formula, system, theory, remark, core-level O 1s binding-energy shift (relative to O bonded to C in gaseous HCHO) [eV]
(2×1)-reconstructed Si(100) surface with each dimer atom capped by one H, "O atom (in CH3O; bonded to C, and to Si of the surface) of reacted HCHO (turned into CH3O (with H from the slab, on Si)), coverage 0.85 per nm²", PBEsol ΔSCF on r²SCAN+rVV10 geometries, not checked against measurements; other products may be lower, -3.16